Calculated properties

Formula  Symmetry  System  Method  Remark  Result
gaseous PtF5⁺  -  triplet, cation of: platinum pentafluoride  r²SCAN-D4//ωB97X-D3(BJ)  -  ΔE_el(triplet → quintet) 0.89 eV
PtSi  Pnma  point defect C_Si  r²SCAN + defect scattering theory  not checked against measurements; the crystal distorts easily, so it may depend on the cell  Δρ_0,avg/c in the dilute limit 20.9 μΩ cm per at.%
BH2OC(CH3)(CHC(CH3)(O))/Rh(111)  -  -  detailed balance with unit sticking on rev-vdW-DF2  this method missed its lab check on binding energies; some starts fell apart, so it may be short-lived  common logarithm of the desorption rate coefficient k_des in s⁻¹ at 200 °C -1.7; common logarithm of the desorption rate coefficient k_des in s⁻¹ at 300 °C 1.9; common logarithm of the desorption rate coefficient k_des in s⁻¹ at 400 °C 4.4
polar orthorhombic (Pca21) Hf0.5Zr0.5O2 with Mn on 9.38% of the cation sites and compensating vacancies on 4.69% of the O sites  -  stress-free, one quasi-random Zr15Hf14Mn3O61 cell, single domain, axis 1 the long one and 3 along the polarization as counted from fluorite  r²SCAN+rVV10  not checked against measurements  d33 -2.4 pm/V; d31 2.0 pm/V; d32 -3.4 pm/V; d15 2.4 pm/V; d24 12.3 pm/V; d33,f of a substrate-clamped film along the c axis -2.97 pm/V
dissociative electron capture by gaseous FNO to give NF + O⁻  -  -  PBE0-D3(BJ)//ωB97X-D3(BJ)  not checked against measurements  thermochemical threshold at 0 K 4.24 eV
wz-Al0.67Sc0.33N with a cation-site B concentration of 8.33%  -  (0001) film, ε_xx = ε_yy = +2%, single SQS cell (Al28Sc16B4N48)  r²SCAN+rVV10  -  mean Born effective charge of Al, ⊥ c 2.65 e; average Born effective charge of Al, ∥ c 2.82 e; mean Born effective charge of Sc, ⊥ c 3.09 e; average Born effective charge of Sc, ∥ c 3.45 e; mean Born effective charge of B, ⊥ c 2.37 e; average Born effective charge of B, ∥ c 2.51 e
monoclinic (P21/c) ZrO2 with Nb on 12.5% of the cation sites and N on 6.25% of the anion sites  -  stress-free, one quasi-random Zr28Nb4O60N4 cell  r²SCAN+rVV10  -  effective coordination number around N 3.6; average bond distance of N to its bonded neighbors 2.117 angstrom
solid In(iPr-amd)2Cl  -  2 formula units per primitive cell of the C2/c molecular crystal  rev-vdW-DF2  -  mass density 1.431 g/cm^3; unit-cell length along the unique axis 13.029 angstrom; frequency of the lowest optical mode at the Γ point 27 1/cm
wurtzite AlN with La on 16.7% of the cation sites  -  (0001) film at +1% biaxial strain, one quasi-random Al40La8N48 cell  r²SCAN+rVV10  the same calculation in HSE06 missed its lab check  calculated bandgap (counting any defect levels) 2.80 eV
diamond-cubic Ge  Fd-3m  N on Ge's site next to P on Ge's site, at the measured lattice, charge 0, atom: Ge with 1 N at 1.94 Å and 3 Ge at 2.45 to 2.53 Å, 1.9 Å from the defect  r²SCAN ΔSCF  such values missed their lab check; one k-point can split like atoms by about 0.3 eV  Ge 2p core-level binding energy shift from the defect-free crystal 0.44 eV; initial-state Ge 2p binding-energy shift with respect to the pristine crystal 0.30 eV; ΔE_B(Ge 2p) due to final-state effects (vs. the pristine host) 0.14 eV
tetragonal (P42/nmc) HfO2 doped with 12.5 cation% Ce clustered on neighboring cation sites  -  Hf28Ce4O64 periodic cell, no epitaxial constraint, relaxed lattice  hybrid DFT (HSE06)  the same calculation in r2SCAN+rVV10 missed its lab check; the tetragonal cell is distorted, and is tetragonal only on average; the cell is held, and may deform if free; functionals disagree widely  mean strain-clamped static permittivity, electronic plus ionic 27.9; lowest principal low-frequency permittivity at constant strain, electronic plus ionic 20.3; second-largest principal static permittivity at constant strain 30.0; maximum principal value of the clamped static dielectric tensor (constant strain) 33.3
near-interface Si dangling bond with two O and one Si back-bonds at SiO2 on Si(110)  -  1.4 Å into the amorphous SiO2 from interface 1, total charge 0, reaction: Si• + NH3 → Si-NH2 + H  DFT (r2SCAN)  one path at one site in one model; the released atom ends up bonded, not free; an end point may not be fully relaxed; more than one step, with one saddle converged; the path dips below its end; not checked against measurements  E_TS − E_FS 0.71 eV
Mo(110), with half a layer of O in threefold hollows (2×1)  -  surface Mo atom (bonded to H, 2 O and 10 Mo; 1.1 Å below the adsorbate-free surface's top heavy atom) beside reacted SiH4 (split into SiH3 (on O) and H (on Mo)), coverage 0.89 per nm²  RPBE ΔSCF on r²SCAN+rVV10 geometries  its lab check passed, but had no case like this; other products may be lower  E_B(Mo 3d5/2) (E_F = 0, calibrated to one experimental line) 228.13 eV; Mo 3d5/2 binding energy shift relative to the substrate peak 0.24 eV
gas-phase reaction Ge(SiH3)Cl3 → Ge(SiH3)Cl2 + Cl  -  -  PBE0-D3(BJ)  -  ΔH_diss(298 K) of the bond 372.1 kJ/mol; entropy change of the reaction at 298 K and 1 bar 150 J/(mol K)
isolated slab of 6 cation layers cleaved from bulk rutile SnO2 (P42/mnm) along the (100) plane  -  ε_xx = ε_yy = +2%, clean slab  one-shot HSE06 on r²SCAN+rVV10 orbitals and geometries  this method missed its lab check; the k-mesh can miss a band edge  ionization energy from the bulk VBM averaged over both surfaces 9.20 eV
triclinic IrTe2  P-1  r2SCAN structure, axes a < b < c  DFT (r2SCAN)  without dispersion, so weakly bound layers or chains may lie too far apart  product of bulk resistivity and electron mean free path ρ_0λ (constant λ, conductivity averaged over directions) 29.0 ×10⁻¹⁶ Ω m²